We ran r2SCAN on a H–C defect pair (H_i–C_Si) in diamond cubic Si (space group Fd-3m, No. 227) (charge +1) (remark: such values missed their lab check; one k-point can split like atoms by about 0.3 eV; the frozen core may make Si's shifts 10 to 20% too large) and found that its Si 2p binding-energy shift from the defect-free crystal in the initial-state approximation (average of 3 atoms 2.2 Å from the defect center) is 0.75 eV, its initial-state Si 2p BE shift vs. pristine bulk (one atom, 2.7 Å from defect center) is 1.12 eV, its Si 2p binding-energy shift from the defect-free crystal in the initial-state approximation (average of 4 atoms 3.7 Å from the defect center) is 0.31 eV, its Si 2p binding-energy shift from the defect-free crystal in the initial-state approximation (average of 3 atoms 3.8 Å from the defect center) is 0.46 eV, its Si 2p binding-energy shift from the defect-free crystal in the initial-state approximation (average of 3 atoms 4.0 Å from the defect center) is 0.14 eV and its initial-state Si 2p BE shift vs. pristine bulk (one atom, 5.8 Å from defect center) is 0.39 eV.

When the W interstitial (W_i) in 4H-SiC (space group P63mc, No. 186) (4H polytype, charge +2) is calculated with r2SCAN (remark: such values missed their lab check; the frozen core may make Si's shifts 10 to 20% too large), the initial-state Si 2p BE shift vs. pristine bulk (one atom, 2.2 Å from defect center) is 1.33 eV, the Si 2p binding-energy shift from the defect-free crystal in the initial-state approximation (average of 2 atoms 2.3 Å from the defect center) is 1.45 eV, the initial-state ΔE_B(Si 2p), defective minus perfect crystal, for a single atom 2.5 Å from the defect centre (lower signed value of 2 site types there) is 0.96 eV, the Si 2p BE shift vs. defect-free bulk in the initial-state approximation (single atom 2.5 Å from the defect centre, higher-valued of 2 environments at this distance) is 1.05 eV, the initial-state Si 2p BE shift vs. pristine bulk (one atom, 2.7 Å from defect center) is 0.91 eV and the Si 2p binding-energy shift from the defect-free crystal in the initial-state approximation (average of 2 atoms 3.6 Å from the defect center) is 0.75 eV.

When a H–F defect pair (H_i–F_O) in quartz (SiO2) (space group P3221, No. 154) (charge 0) is calculated with r2SCAN (remark: such values missed their lab check; the frozen core may make Si's shifts 10 to 20% too large), the initial-state Si 2p BE shift vs. pristine bulk (one atom, 4.9 Å from defect center) is -0.15 eV.